Computed values

Ta2Sr3O8 [#15] by G₀W₀@r²SCAN (with r²SCAN's spin-orbit coupling added) -> theoretical G0W0+SOC direct band gap 6.22 eV, theoretical G0W0+SOC direct–fundamental gap difference 0.00 eV
Ag2PdCl4 [Pbca] by G₀W₀@r²SCAN (with r²SCAN's spin-orbit coupling added) -> theoretical G0W0+SOC direct band gap 2.75 eV, theoretical G0W0+SOC direct–fundamental gap difference 0.07 eV
Zn2AsBr [I-42d] by G₀W₀@r²SCAN (with r²SCAN's spin-orbit coupling added) -> theoretical G0W0+SOC direct band gap 2.45 eV, theoretical G0W0+SOC direct–fundamental gap difference 0.02 eV
ordered In0.625Ga0.375N [#81] by G₀W₀@r²SCAN (with r²SCAN's spin-orbit coupling added) -> theoretical G0W0+SOC direct band gap 1.12 eV, theoretical G0W0+SOC direct–fundamental gap difference 0.00 eV
4H-carborundum [#186] by G₀W₀@r²SCAN -> theoretical G0W0+SOC direct band gap 4.71 eV, theoretical G0W0+SOC direct–fundamental gap difference 1.24 eV
Sr8K2Te9 [#10] by G₀W₀@r²SCAN (with r²SCAN's spin-orbit coupling added) -> theoretical G0W0+SOC direct band gap 2.40 eV, theoretical G0W0+SOC direct–fundamental gap difference 0.00 eV
Al2Ga2GeSb2Te [#18] by G₀W₀@r²SCAN (with r²SCAN's spin-orbit coupling added) -> theoretical G0W0+SOC direct band gap 1.24 eV, theoretical G0W0+SOC direct–fundamental gap difference 0.21 eV
Sn3As2Te2S4 [#166] by G₀W₀@r²SCAN (with r²SCAN's spin-orbit coupling added) -> theoretical G0W0+SOC direct band gap 0.21 eV, theoretical G0W0+SOC direct–fundamental gap difference 0.04 eV
anticotunnite dilithium oxide by G₀W₀@r²SCAN -> theoretical G0W0+SOC direct band gap 9.06 eV, theoretical G0W0+SOC direct–fundamental gap difference 0.00 eV
Sr7Mg4Cd13As16 [P3m1] by G₀W₀@r²SCAN (with r²SCAN's spin-orbit coupling added) -> theoretical G0W0+SOC direct band gap 1.06 eV, theoretical G0W0+SOC direct–fundamental gap difference 0.00 eV
Sr2CdS2F2 [P42/nmc] by G₀W₀@r²SCAN (with r²SCAN's spin-orbit coupling added) -> theoretical G0W0+SOC direct band gap 4.12 eV, theoretical G0W0+SOC direct–fundamental gap difference 0.00 eV
Ta3HfIn3Ba5O18 [#1] by G₀W₀@r²SCAN (with r²SCAN's spin-orbit coupling added) -> theoretical G0W0+SOC direct band gap 4.80 eV, theoretical G0W0+SOC direct–fundamental gap difference 0.15 eV